## stannite Cu2CdSnS4 (I-42m), Na substituting for Cd, 1 in 4
HSE06 hybrid DFT results
theoretical widest gap near the Fermi level: 1.247 eV
theoretical gap between filled and empty levels: 0.000 eV
experimental value: undoped Cu2CdSnS4 (stannite, I-42m): band gap 1.24 eV (300 K, direct, average or recommended value)